DFT results

When a phosphorus-for-nitrogen substitution (P(N)) (site 2 of 2) in Hf5C2N3 (C2/m, monoclinic) (1 of 9 replaced) is calculated with PBE (remark: doubtful), the substitution energy E_sub is 2.54 eV. We ran PBE on a potassium-for-cesium substitution (K(Cs)) in α-CsHF2 (1 of 8 replaced) and found that its substitution energy E_sub is 0.12 eV. We ran LDA on a gallium-for-silicon substitution (Ga(Si)) (site 2 of 2) in Ge3Si3N8 (C2, monoclinic) (1 of 6 replaced) and found that its substitution energy E_sub is 2.93 eV. When Cd substituting for Ag (site 8 of 9) in Mg3Ag13 (P4mm) (1 in 26) is calculated with PBEsol (remark: doubtful), the substitution energy E_sub is 0.00 eV. We ran r²SCAN on Sr substituting for La in LaIrSi3 (I4mm) (1 in 5) and found that its substitution energy E_sub is 1.14 eV. When a silicon-for-carbon substitution (Si(C)) in Zr2CS MAX phase (1 of 8 replaced) is calculated with PBEsol, the substitution energy E_sub is 2.18 eV. We ran PBE on an iron-for-vanadium substitution (Fe(V)) in Ta2VB6 (R-3m, rhombohedral) (1 of 4 replaced) and found that its substitution energy E_sub is 1.92 eV. We ran PET-OMat-S (machine-learned potential) on Sb substituting for Si (site 3 of 3) in Sn2GeSi5 (Cmm2) (1 in 20) and found that its substitution energy E_sub is 0.43 eV. When a tin-for-magnesium substitution (Sn(Mg)) in Mg2Ag (I4/mmm, tetragonal) (1 of 18 replaced) is calculated with PET-MAD-S 1.6 (machine-learned potential), the substitution energy E_sub is 0.10 eV. When an aluminum-for-magnesium substitution (Al(Mg)) (next to 1 S and 3 Se) in Mg3SSeTe (P3m1, trigonal) (1 of 12 replaced) is calculated with MACE-MPA-0 (machine-learned potential), the substitution energy E_sub is 1.75 eV. We ran r²SCAN on a cobalt-for-titanium substitution (Co(Ti)) in NaTiO2 (R3m, rhombohedral) (1 of 7 replaced) and found that its substitution energy E_sub is 2.16 eV. When a chlorine-for-sulfur substitution (Cl(S)) in 1T-HfS2 (P-3m1, trigonal) (1 of 18 replaced) is calculated with r2SCAN+D3(BJ), the substitution energy E_sub is 0.00 eV.